Simulation summary

Formula	System	Method	Remark	C_Q (e²qQ/h) of ⁶⁷Zn [MHz]	EFG tensor asymmetry
non-crystalline InGaZnO4 formed by cooling at 270 kelvin per picosecond	Zn atom (bonded to 4 O at 1.91 to 2.13 Å), defect-free, quenched sample 8	DFT-r2SCAN	such values missed their lab check; a learned potential made the glass; the sign means little, as η is near 1	25.5	0.94